First-principles data

Formula & Space group & Theory & Result \\
\hline
Cu3Cs3Sb2 & No. 166 & r2SCAN+rVV10 & formation enthalpy -0.28 eV/atom \\
BiSiSe3 & No. 148 & hybrid DFT (HSE06) & theoretical Eg 1.30 eV \\
KLi2Bi & Pmmn & DFT-PBE & density ρ 3.66 g/cm3; formation energy with respect to competing phases -7 meV/atom; E_coh 2.15 eV/atom \\
FeN & P63mc & DFT (r2SCAN) & maximum on-site magnetic moment 3.23 Bohr magnetons; saturation magnetic polarisation Js 0.00 T; lowest energy among non-FM spin configurations, referenced to FM -450 meV per magnetic atom \\